{"compound": "In₂GaPAs₂", "space_group": "Imm2", "system": "+1.5% biaxial strain in the (100) plane", "method": "PBE", "longest As bond length in the first coordination shell [Å]": 2.672, "lattice strain Δd/d0 of the (100) planes [%]": -0.854}
{"compound": "indium gallium aluminum arsenide InGaAlAs₃", "space_group": "Cm", "system": "+1% uniaxial strain along [001]", "method": "PBEsol", "longest As bond length in the first coordination shell [Å]": 2.639, "average strain perpendicular to the loading direction [%]": -0.331}
{"compound": "InAlAsSb", "space_group": "Pmm2", "system": "+2.4% biaxial strain in the (001) plane", "method": "PBE", "longest As bond length in the first coordination shell [Å]": 2.709, "lattice strain Δd/d0 of the (001) planes [%]": -2.466}
{"compound": "In₄As₃Sb", "space_group": "Amm2", "method": "PBEsol", "longest As bond length in the first coordination shell [Å]": 2.685}
{"compound": "Cu₆SbAsSe₈", "space_group": "Amm2", "system": "-0.75% biaxial strain in the (001) plane", "method": "r2SCAN", "longest As bond length in the first coordination shell [Å]": 2.480, "lattice strain Δd/d0 of the (001) planes [%]": 0.962}
{"compound": "Al₄P₃As", "space_group": "Cm", "system": "-3.6% uniaxial strain along [010]", "method": "r2SCAN", "longest As bond length in the first coordination shell [Å]": 2.442, "average strain perpendicular to the loading direction [%]": 0.865}
{"compound": "Sc₂ZrAs₂S₂", "space_group": "Pmmm", "system": "-3% biaxial strain in the (010) plane", "method": "PBEsol", "longest As bond length in the first coordination shell [Å]": 2.656, "lattice strain Δd/d0 of the (010) planes [%]": 0.767}
{"compound": "InAl₃P₂As₂", "space_group": "Pmm2", "system": "+0.8% uniaxial strain along [100]", "method": "r2SCAN", "longest As bond length in the first coordination shell [Å]": 2.599, "average strain perpendicular to the loading direction [%]": -0.204}
{"compound": "In₃AsSb₂", "space_group": "Imm2", "system": "at 1 GPa", "method": "PBEsol", "longest As bond length in the first coordination shell [Å]": 2.662, "change in cell volume [%]": -2.036}
{"compound": "In3GaP2As2", "space_group": "Cm", "system": "-1.6% biaxial strain in the (010) plane", "method": "PBE", "longest As bond length in the first coordination shell [Å]": 2.653, "lattice strain Δd/d0 of the (010) planes [%]": 1.100}
{"compound": "Al₄SbPAs₂", "space_group": "Pm", "system": "+1.5% uniaxial strain along [001]", "method": "PBEsol", "longest As bond length in the first coordination shell [Å]": 2.524}
{"compound": "Ga2AlAs3", "space_group": "Imm2", "system": "-0.8% uniaxial strain along [010]", "method": "PBEsol", "longest As bond length in the first coordination shell [Å]": 2.465, "average strain perpendicular to the loading direction [%]": 0.194}
{"compound": "titanium tungsten arsenide TiWAs₂", "space_group": "Imm2", "system": "+0.5% biaxial strain in the (010) plane", "method": "PBEsol", "longest As bond length in the first coordination shell [Å]": 2.581, "lattice strain Δd/d0 of the (010) planes [%]": -0.534}
{"compound": "Sn₂AsI", "space_group": "Pmc2₁", "system": "-0.8% uniaxial strain along [001]", "method": "rev-vdW-DF2", "longest As bond length in the first coordination shell [Å]": 2.789, "average strain perpendicular to the loading direction [%]": 0.150}
{"compound": "Cd₂As₃I", "space_group": "C2/c", "system": "+4.5% biaxial strain in the (001) plane", "method": "PBEsol", "longest As bond length in the first coordination shell [Å]": 2.736, "lattice strain Δd/d0 of the (001) planes [%]": -3.056}
{"compound": "TaNbAsP", "space_group": "Cm", "system": "-0.75% biaxial strain in the (010) plane", "method": "PBE", "longest As bond length in the first coordination shell [Å]": 2.624, "lattice strain Δd/d0 of the (010) planes [%]": 0.712}
{"compound": "In₈P₃As₅", "space_group": "Pm", "system": "+2% biaxial strain in the (001) plane", "method": "r2SCAN", "longest As bond length in the first coordination shell [Å]": 2.678, "lattice strain Δd/d0 of the (001) planes [%]": -1.138}
{"compound": "Al₅GaAs₄Sb₂", "space_group": "P1", "system": "+2% biaxial strain in the (100) plane", "method": "PBE", "longest As bond length in the first coordination shell [Å]": 2.568, "lattice strain Δd/d0 of the (100) planes [%]": -1.037}
{"compound": "GaAl₃Sb₂As₂", "space_group": "Pm", "system": "+1% uniaxial strain along [010]", "method": "r2SCAN", "longest As bond length in the first coordination shell [Å]": 2.518, "average strain perpendicular to the loading direction [%]": -0.231}
{"compound": "Nb₂AsP", "space_group": "Imm2", "system": "+2% uniaxial strain along [001]", "method": "PBE", "longest As bond length in the first coordination shell [Å]": 2.661, "average strain perpendicular to the loading direction [%]": -0.517}
{"compound": "Ga₅As₃Sb₂", "space_group": "Cm", "system": "-1.5% biaxial strain in the (001) plane", "method": "PBE", "longest As bond length in the first coordination shell [Å]": 2.515, "lattice strain Δd/d0 of the (001) planes [%]": 1.096}
{"compound": "AlB₃As₄", "space_group": "Imm2", "system": "at 1.5 GPa", "method": "r2SCAN+D3(BJ)", "longest As bond length in the first coordination shell [Å]": 2.135, "change in cell volume [%]": -1.466}
{"compound": "KBaFe4As4", "space_group": "C2/m", "system": "+1.5% biaxial strain in the (100) plane", "method": "PBEsol", "longest As bond length in the first coordination shell [Å]": 2.307, "lattice strain Δd/d0 of the (100) planes [%]": -2.643}
{"compound": "modderite (cobalt arsenide)", "system": "+1.5% biaxial strain in the (001) plane", "method": "PBE", "longest As bond length in the first coordination shell [Å]": 2.499, "lattice strain Δd/d0 of the (001) planes [%]": -1.586}